Task: estimate the r²SCAN result for CuGd₂NaS₄ in Cmcm.
Answer: Neel temperature 6.7 K, mean field temperature 11 K, Curie Weiss temperature -15 K, magnon bandwidth 0.95 meV, fastest magnon speed 0.45 km/s and slowest magnon speed 0.12 km/s

Task: estimate the r²SCAN result for MoNb₂ in I4/mmm.
Answer: energy of formation -0.10 eV/atom

Task: estimate the r²SCAN result for potassium metaantimonate (KSbO₃) in Fd-3m.
Answer: electron density of states mass 0.29 m_e, effective density of conduction states at 300 K 3.9e+18 per cm³, distance to the next conduction band 2.46 eV, hole mass 3.4 m_e, hole density of states mass 12 m_e and effective density of valence states at 300 K 1.1e+21 per cm³

Task: estimate the r²SCAN result for Ni₃Se₈ in R-3.
Answer: plasma frequency 2.38 eV, rms Fermi velocity 3.27 ×10⁵ m/s, resistivity times mean free path 31.4 ×10⁻¹⁶ Ω m², lowest plasma frequency 2.26 eV, highest plasma frequency 2.43 eV and resistivity times mean free path along best axis 30.3 ×10⁻¹⁶ Ω m²

Task: estimate the r²SCAN result for Al₄Cu₉La in I4/mcm.
Answer: electrons per atom (filled shells, La 5d) 2.3, band centre from the Fermi level (filled shells, La 5d) -2.25 eV, electrons per atom (filled shells, La 4f) 0.2, band centre from the Fermi level (filled shells, La 4f) -1.80 eV, electrons per atom (filled shells, Cu 3d) 9.7 and band centre from the Fermi level (filled shells, Cu 3d) -3.27 eV

Task: estimate the r2SCAN+rVV10 result for Tl3PaU2Te6 in C2/m.
Answer: electrons per atom (filled shells, Tl 6s) 1.9, band centre from the Fermi level (filled shells, Tl 6s) -5.94 eV, electrons per atom (filled shells, Tl 6p) 1.0, electrons per atom (filled shells, Pa 6d) 2.5, electrons per atom (filled shells, Pa 5f) 1.9 and band centre from the Fermi level (filled shells, Pa 5f) -0.83 eV

Q: What does r²SCAN give for InY₂ in P6₃/mmc?
A: The absorption of a small sphere in water (400 to 700 nm) is 18 μm²/μm³ and the absorption of a small sphere in water (700 to 1350 nm) is 5.6 μm²/μm³.

Q: What does r2SCAN+rVV10 give for Al₂MgSe₂S₂ in R-3m?
A: The hole mass (in the ab plane) is 1.9 m_e.

Task: estimate the r²SCAN result for In₃Au₂AgY₂Ca in Amm2 (remark: metallic, and in good metals electrons carry most of the heat).
Answer: bulk over shear modulus 2.25, longitudinal sound speed 3.80 km/s, transverse sound speed 2.01 km/s, mean sound speed 2.24 km/s, Debye temperature 235 K and minimum lattice thermal conductivity 0.54 W/(m K)

Task: estimate the r²SCAN result for Sc4Ni2CuGa in R-3m.
Answer: electrons per atom (filled shells, Sc 3d) 1.9, band centre from the Fermi level (filled shells, Sc 3d) -2.04 eV, electrons per atom (filled shells, Ni 3d) 8.9, band centre from the Fermi level (filled shells, Ni 3d) -1.98 eV, electrons per atom (filled shells, Cu 3d) 9.7 and band centre from the Fermi level (filled shells, Cu 3d) -3.54 eV

Q: What does r²SCAN give for BaSeO3 in P21/c?
A: The nearest neighbours (Se–O) is 1.69 Å and the nearest neighbours (Ba–O) is 2.65 Å.

Task: estimate the r²SCAN result for Ru₂CaSiC in Cmcm.
Answer: wavelength (dip in reflectance) 600 nm and reflectance (dip in reflectance) 42 %

Q: What does r²SCAN give for InPd₂Y₂ in Immm?
A: The mean Bader charge (Y) is 1.65 e, the mean Bader charge (Pd) is -1.37 e and the mean Bader charge (In) is -0.57 e.

Q: What does r²SCAN give for HfPTe in Immm?
A: The mean Bader basin volume (Hf) is 13.7 Å³, the mean Bader basin volume (P) is 23.1 Å³ and the mean Bader basin volume (Te) is 31.2 Å³.

Q: What does r²SCAN give for CuMg₁₁La in C2/m?
A: The permittivity at 633 nm (ε1) is -22 and the permittivity at 633 nm (ε2) is 19.

Q: What does r²SCAN give for MgYbH₄ in Cmc2₁?
A: The electron mass (along a) is 0.94 m_e, the electron mass (along b) is 1.0 m_e and the electron mass (along c) is 1.3 m_e.